Task: estimate the DLPNO-CCSD(T)/CBS//B3LYP-D4 plus ωB97M-V/SMD solvation result for the cleavage of the Si–H bond in Si(SiH₃)₂F-H (Si cluster model) by aqueous NH₂O⁻ (3 extra explicit H2O, [etchant] = 1 M, associative pathway) (remark: this method missed its lab check).
Answer: Gibbs free energy of the reactant complex relative to the separated reactants at 25 °C 27.0 kJ mol⁻¹, free-energy difference at 25 °C (first intermediate, an adduct, minus separated reactants) -19.9 kJ mol⁻¹, relative free energy of TS2 at 25 °C (Si-O bond formation, separated reactants taken as zero) 28.2 kJ mol⁻¹, ΔG(separated reactants → adduct Int2) at 25 °C 7.3 kJ mol⁻¹, Gibbs energy of the third transition state relative to the separated reactants, Si-H breaks and H transfer, 25 °C 46.1 kJ mol⁻¹ and relative Gibbs energy of the post-reaction complex (25 °C, separated reactants as zero) -109.5 kJ mol⁻¹

Q: What does ωB97M-V/C-PCM//B3LYP-D4 give for the hydrolysis of the Si–N linkage of the SiF₂-NH moiety in a ring-shaped silicon nitride model cluster, SiF₂NH(SiH₂NH)₃, in water with H₃O⁺ acting as the acid (3 extra explicit H2O, [etchant] = 1 M, associative pathway) (remark: this method missed its lab check)?
A: The Gibbs free energy of the reactant complex relative to the separated reactants at 25 °C is 31.9 kJ mol⁻¹, the free energy of the Si–O bond-forming transition state TS1 relative to the isolated reactants at 25 °C is 48.1 kJ mol⁻¹, the free-energy difference at 25 °C (first intermediate, an adduct, minus separated reactants) is 19.6 kJ mol⁻¹, the ΔG(separated reactants → adduct Int2) at 25 °C is 8.2 kJ mol⁻¹, the free energy of the third transition state (Si-N bond breaking) with respect to the isolated reactants at 25 °C is 24.3 kJ mol⁻¹ and the relative Gibbs energy of the post-reaction complex (25 °C, separated reactants as zero) is -51.8 kJ mol⁻¹.

Q: What does r2SCAN-D4/SMD//B3LYP-D4 give for aqueous Si-Si bond oxidation with H₂O₂ as the oxidant in the SiF₃-Si(SiH₃)(GeH₃)₂ cluster used to model SiGe (3 additional explicit water molecules, 1 M etchant, stepwise oxidation) (remark: this method missed its lab check)?
A: The Gibbs free energy of the reactant complex relative to the separated reactants at 25 °C is 30.0 kJ mol⁻¹, the first transition-state free energy with respect to infinitely separated reactants (silicon–oxygen bond formation and hydrogen transfer, 25 °C) is 26.3 kJ mol⁻¹, the G(adduct intermediate) − G(separated reactants) at 25 °C is 19.2 kJ mol⁻¹, the Gibbs energy of the second transition state relative to the separated reactants (2 Si-O bonds form, Si-Si breaks, O-O breaks and H transfer, 25 °C) is 10.4 kJ/mol and the relative Gibbs energy of the post-reaction complex (25 °C, separated reactants as zero) is -491.0 kJ mol⁻¹.

Q: What does PBE0-D3(BJ)/SMD//B3LYP-D4 give for the aqueous cleavage of the Si-N bond of Si(NH2)2(OH)-NHSiH3 (a cluster model of silicon nitride) by H3PO4 (1 further explicit water, etchant at 1 mol/L, associative path) (remark: this method missed its lab check)?
A: The Gibbs free energy of the reactant complex relative to the separated reactants at 25 °C is -34.7 kJ mol⁻¹, the free-energy difference at 25 °C (first intermediate, an adduct, minus separated reactants) is -70.2 kJ mol⁻¹, the Gibbs free energy change from the isolated reactants to the second transition state (involving 2 H transfers) at 25 °C is -41.0 kJ mol⁻¹, the ΔG(separated reactants → adduct Int2) at 25 °C is -49.9 kJ mol⁻¹, the relative Gibbs energy of the third transition state (hydrogen transfer, 25 °C, separated reactants = 0) is -37.1 kJ mol⁻¹ and the Int3 adduct free energy vs. free reactants (25 °C) is -52.0 kJ mol⁻¹.